Task: estimate the DFT-HSE06 result for monoclinic Ga₃Al₂N₃As₂ (#8).
Answer: theoretical band gap 0.20 eV

Q: What does DFT-PBEsol give for tetragonal RhIn₄ (#123)?
A: The theoretical band gap is 0.00 eV.